Task: estimate the SevenNet-0 (machine-learned potential) result for MgGeN2 [I-42d].
Answer: cell volume per atom 12.1 Å³ per atom

Task: estimate the PBEsol result for 6H-silicon carbide [P6_3mc] (under 5 GPa pressure).
Answer: softest optical mode frequency at q = 0 (negative if unstable) 139.8 cm^-1, mean phonon thermal conductivity κph at a temperature of 300 K 402.2 W/mK, κph(300 K) perpendicular to the c axis 457.1 W/mK, κph ∥ c at 300 K 292.5 W/mK and isotropic average of the lattice thermal conductivity tensor at 300 K in the absence of isotopic disorder 458.0 W/mK
Experiment gives SiC (6H, P63mc) a thermal conductivity of 4.9 W/(cm K) (293 K, doping 1e17 cm-3) and a thermal conductivity of 490 W/(m K) (single crystal, in the basal plane, 300 K, n-type, N impurity 1e17 per cm3, longitudinal heat flow). Experiment gives SiC (6H, P63mc) at ambient pressure a thermal conductivity of 273 W/(m K) (single crystal, along c, 300 K, semi-insulating).

Task: estimate the evGW@r2SCAN result for Zn3CdO2S2 [C2] (+2% (001) biaxial strain).
Answer: theoretical band-gap energy 2.50 eV

Q: What does PET-OMat-S (machine-learned potential) give for inverse spinel Mg2SnO4 [Imma]?
A: The mean phonon thermal conductivity κph at a temperature of 300 K is 18.91 W/mK and the isotropic average of the lattice thermal conductivity tensor at 300 K in the absence of isotopic disorder is 19.65 W/mK.